First-principles data

Formula & Space group & System & Method & Remark & Result \\
\hline
LaPdSn$_2$(100) surface & Cmcm, orthorhombic & 11.2 Å thin film & r2SCAN+SOC & doubtful: it includes the strain energy of another functional's geometry & surface energy 1.0 J/m² \\
NiPSe3 & R-3 & - & r2SCAN+D3(BJ) & not the ground state & largest spin moment on one atom 1.333 μB \\
SrRuO3 & R-3m & - & MS1 & - & density of states within about 0.4 eV of the Fermi level 0.587 states/eV per atom \\
Rh2Sb & Pnma & - & HSE06 & - & density of states within about 0.4 eV of the Fermi level 0.484 states/eV per atom \\
Si4C3Ge & Pmc21 & neutral Si vacancy (next to 3 C), 32-atom cell, from the pure elements & SevenNet-0+D3(BJ) (machine-learned potential) & - & formation energy 1.4 eV \\
HfPdIn(10-10) surface & P-62m, hexagonal & 19.7 Å thin film & HSE06 & - & calculated band gap 0.0 eV \\
V$_3$W & P4/mmm, tetragonal & W-site Mo, 1/8 substitution & r2SCAN-L & doubtful: it includes the strain energy of another functional's geometry & substitution energy -0.1 eV \\
Sr8Mg & I4/mmm & - & rev-vdW-DF2 & doubtful: it includes the strain energy of another functional's geometry & formation energy 0.0 eV per atom \\
CaPuO$_4$(11-20) surface & R-3m, rhombohedral & 3.8 Å thin film & PBEsol & - & mean distance to the nearest neighbour 2.038 Å; distance between the film's outermost nuclei 2.382 Å; shortest distance between two atoms 1.909 Å \\
Au & - & In at a substitutional site, 1/27 substitution & OFR2 & doubtful: it includes the strain energy of another functional's geometry & substitution energy -0.8 eV \\
AgNCO & Cmcm, orthorhombic & neutral vacancy on the N sublattice, 32-atom supercell & r2SCAN+D3(BJ)-ATM & - & net spin moment of the cell 0.994 μB; largest spin moment on one atom 0.145 μB \\
ordered In$_{0.2}$Al$_{0.8}$P(100) surface & I-4, tetragonal & 13.1 Å thin film & r²SCAN & - & surface energy 1.7 J/m² \\
Ca$_2$Pd$_6$Sb$_3$(10-10) surface & P-62m, hexagonal & 6.6 Å thin film & HSE06 & doubtful: it includes the strain energy of another functional's geometry & surface energy 0.9 J/m² \\
VMoSi & P-62m & - & PBEsol & - & volume 14 Å³ per atom \\
Zr$_2$MoRh(110) surface & Fm-3m, cubic & 9.2 Å thin film & PBEsol & - & work function 4.2 eV \\
AlSb & P4$_2$/mnm, tetragonal & neutral vacancy on the Al sublattice, Al-rich environment, 32 atoms per supercell & mBEEF & doubtful: it includes the strain energy of another functional's geometry & formation energy 3.3 eV \\